Computed values

Q: What does LDA give for NbSSe (R3m)?
A: The volume is 19.5 Å³/atom.

Q: What does rev-vdW-DF2 give for ReMoTe4 (P-6m2)?
A: The volume is 25.5 Å³/atom.